First-principles data

Formula	System	Functional	Remark	Result
F diffusion along the coherent interface of W(001) with TiN(001)	1:1 coincidence cell, rotation angle 0°, TiN strained by 5.9% and 5.9%	DFT-PBEsol	the same calculation in r2SCAN missed its lab check; an idealized interface; metastable, as the host can rebuild around the defect	Em(F_i) along [010] 0.65 eV; Em(F_i) along [-100] 0.65 eV
gaseous TiCp(NH2)3	name: triamido(cyclopentadienyl)titanium	binary-encounter-Bethe (BEB) theory on G0W0 levels//ωB97X-D3(BJ)	not checked against measurements	maximum total EI cross section 25.7 Å²; position of the maximum in the electron ionisation cross-section 73 eV
vitreous Y2Si2O7	reaction Si-O + NH3 → Si-NH2 + H-O of one molecule with one Si-O bond, for a representative 1.64 Å bond between the Si under attack (bound to 4 O) and the leaving-group O (bound to 1 Si and 2 Y, at 121° and 128° to the bond)	transition-state theory on r²SCAN+rVV10	not checked against measurements; a learned potential made the glass; other bonds change too; the search is unsure in glasses with a metal; the highest of 4 saddles; the H passes by way of another atom; rough, as the saddle's unstable mode wasn't resolved; a higher saddle may lie on the way; no tunnelling or back reaction	log₁₀ k_eff (effective rate per bond in s⁻¹, equilibrium with 1 bar gas, 400 °C) -14.6; log₁₀ k_eff (effective rate per bond in s⁻¹, equilibrium with 1 bar gas, 900 °C) -6.5
m-ZrO2	tantalum-on-zirconium substitution next to an oxygen vacancy, ground-state configuration in each charge state	DFT-HSE06	not checked against measurements	relaxation volume at charge -1, Fermi level at the top of the valence band -4.3 Å^3; relaxation volume for q = -1, EF at the CBM -3.7 Å^3; strain derivative of the defect formation energy, dE_f/dε, for biaxial tension in the (001) plane, q = -1, EF at the VBM -31 meV/%; dE_f/dε (uniaxial stress ∥ [100], tensile ε > 0, q = -1, EF = E_VBM) -15 meV/%
Si2Cl6 on clean hexagonal La2O3(0001)	coverage 0.83 per nm², reacted: split into Si2Cl4 (on La and O) and 2 × Cl (on La), 2 Si-Cl bonds opened	r²SCAN+rVV10	not checked against measurements; other products may be lower	reaction energy for chemisorption from the gas, with reaction at the surface (negative = exothermic) -4.63 eV
bare (10-10) face of AlN	surface N atom (bonded to 4 Al; 0.1 Å below the adsorbate-free surface's top heavy atom) beside the adsorbed product of the step TiCl4 → TiCl3* + Cl*, areal coverage of 1.08 per square nanometer	PBEsol ΔSCF on r²SCAN+rVV10 geometries	its lab check passed, but had no case like this; the product may have lower forms	N 1s binding energy (referenced to the vacuum level of the adsorbate-free surface, calibrated to one measured line) 401.27 eV; N 1s relative binding energy (substrate line set to zero) -0.08 eV
polar orthorhombic (Pca21) Hf0.5Zr0.5O2 with Ho on 18.8% of the cation sites and compensating vacancies on 4.69% of the O sites	stress-free, one quasi-random Hf13Zr13Ho6O61 cell, single domain, axis 1 the long one and 3 along the polarization as counted from fluorite	DFT-r2SCAN	not checked against measurements; the polar phase is strongly distorted; a more distorted form of the stress-free polar phase is lower	piezoelectric charge constant d31 1.6 pm/V; piezoelectric charge constant d32 -1.5 pm/V; piezoelectric charge constant d15 2.1 pm/V; piezoelectric charge constant d24 9.3 pm/V
hydroxylated m-HfO2(-111) with 2.3 terminal and 2.3 bridging OH groups per nm²	band of the bend of OH bonded to two Hf (the lower in wavenumber of 2 such; one mode per cell) at the reacting site before the step OH* + MeSO3H → O3SMe* + H2O, 1.3 nm² per periodic cell	r²SCAN+rVV10	not checked against measurements	out-of-plane IR intensity per cell 35 km/mol